First-principles data

Calculations on SnNbZr (space group I4/mmm) with DFT-PBEsol yield a lowest Γ-point phonon frequency excluding acoustic modes (imaginary reported as negative) of 85.11 1/cm.
Calculations on the (100) surface of In3Al2Sb5 (space group Imm2) (4.5 Å film) with DFT-r2SCAN yield a CBM depth below vacuum of 3.65 eV.
With BEEF-vdW, we obtain for a neutral Sr_La center in Ni9La2Sr (space group R-3m) (36 atoms per supercell) (remark: doubtful) a total spin magnetic moment of the cell of 3.534 μ_B.
Calculations on a (110)-cut slab of InZnY2 (thickness ≈ 8 Å, Cd substituted for the outermost In) with DFT (LDA) (remark: doubtful) yield an electronic density of states near the Fermi level (within about 0.2 eV) of 0.995 states/eV per atom.
With DFT-HSE06, we obtain for the (110) surface of Sc5Ru4In (space group P4/mmm) (6.8 Å film) (remark: doubtful: it includes the strain energy of another functional's geometry) a γ_surf of 1.97 J/m^2.
With DFT-HSE06, we obtain for ordered Zr0.5Ti1.5C (space group P-3m1) an electronic density of states near the Fermi level (within about 0.4 eV) of 0.542 states/eV per atom.
With GAM, we obtain for the (110) ZnCoRhMn surface (space group F-43m) (8.2-Å-thick slab) (remark: doubtful: it includes the strain energy of another functional's geometry) a γ_surf of 1.62 J/m^2.
Calculations on a (010)-cut slab of YLuO4 (about 7 Å thick, orientation given in the ordered crystal's axes, with lanthanum in place of the outermost lutetium) with DFT-r2SCAN yield an ionization potential (IP) of 4.07 eV.
Calculations on a neutral Ge vacancy (5-fold site) in Ca2AgZn4Ge3 (space group P-4m2) (30-atom cell, from the pure elements) with DFT (LDA) (remark: doubtful: it includes the strain energy of another functional's geometry) yield a defect formation energy of 1.59 eV.
With DFT-r2SCAN, we obtain for Cd2MgSe3 (space group Cc) a computed energy band gap of 1.73 eV.
Calculations on Be2GeSiAs4 (space group I-4) with DFT-PBEsol yield an orientationally averaged effective hole mass (harmonic average) of 0.196 m₀, a Hill-averaged shear modulus GH of 55.18 GPa, a VRH-averaged elastic modulus E of 134.2 GPa, a single-crystal elastic constant C11 of 132.4 GPa, a single-crystal elastic constant C12 of 52.62 GPa and a single-crystal elastic constant C13 of 51.34 GPa.
With DFT-r2SCAN, we obtain for the (110) W4B3 surface (space group C2/m) (11.8-Å-thick slab) an electronic density of states near the Fermi level (within about 0.2 eV) of 0.446 states/eV per atom.
With DFT-r2SCAN, we obtain for a neutral Pd vacancy in Rh3Pd (space group I4/mmm) (32-atom cell, Pd-rich) (remark: doubtful) a defect formation energy of 1.54 eV.
Calculations on In substituting for Pd (site 2 of 4) in YV2Pd9 (space group P4/mmm) (1 in 18) with DFT-r2SCAN yield a spin polarisation near the Fermi level of 57.46 %, a total spin magnetic moment of the cell of 7.471 μ_B and a maximum site-projected spin moment of 1.921 μ_B.
With DFT-r2SCAN, we obtain for a Ge_In center (site 1 of 4) in Ga3In4Sb7 (space group Cm) (1/12 substitution) a lattice parameter a of 7.815 angstrom, a b of 4.516 angstrom, a lattice constant c of 25.82 angstrom, an average bond length at the dopant site (4 nearest neighbors) of 2.698 angstrom and a ΔV_atom/V_atom of -0.459 %.
With r2SCAN+SOC, we obtain for IrTi2Ge2 (space group C2/m) an electronic density of states near the Fermi level (within about 0.2 eV) of 0.559 states/eV per atom.